Crystal; System; Theory; Remark; EB(O 1s) − ⟨EB(O 1s, defect-free film)⟩ [eV]
amorphous-phase InGaZnO₄; "O atom (of a hydroxyl; neighbours Zn at 2.06 Å (which has 4 O), Zn at 2.07 Å (4 O), In at 2.24 Å (6 O); H at 0.969 Å; 0.97 Å from the defect) at interstitial H (charge -1; as a hydroxyl; nearest metals Zn at 2.6 Å, Zn at 2.7 Å, In at 2.7 Å, In at 2.9 Å and Zn at 3.4 Å)"; HSE06 ΔSCF on r²SCAN geometries; "a learned potential made the glass; it may ionize in a larger cell; metals trap two of the electrons, and in HSE06 such forms are almost never as stable as charge +1; without the cell's charged background, about 0.2 eV higher per unit of positive charge"; 1.93